With hybrid DFT (HSE06), we obtain for the Al_B-N_B complex in h-BN (at the measured lattice, charge +1, spin 1/2, about C1 symmetry, nucleus: B with 3 N at 1.43 to 1.48 Å, 2.47 Å from the atom with the most spin) (remark: in a test radical the isotropic part was over 25% off the all-electron value) a ¹¹B isotropic HFCC of -3.52 MHz and a ¹¹B anisotropic hyperfine constant b (A∥ = a + 2b) of 0.83 MHz.